Formula & Case & Theory & Remark & 1D effective phonon energy ħΩ, charge +1, +1/0 CCD [meV] & Reorganization energy in charge state 0, from the optimized geometry of charge state +1 [eV] & S (q = 0, from the q = +1 geometry) & 1D effective phonon energy ħΩ, charge 0, +1/0 CCD [meV] & FWHM at 0 K of the luminescence from electron capture by a centre of charge +1 [eV] \\
\hline
quartz-type germanium dioxide & N substituting for O, net spin 2 μB at charge +1 and 1 μB at charge 0 & r2SCAN & the same atoms are lower as another defect; such values missed their lab check & 22 & 1.56 & 52 & 26 & 0.58 \\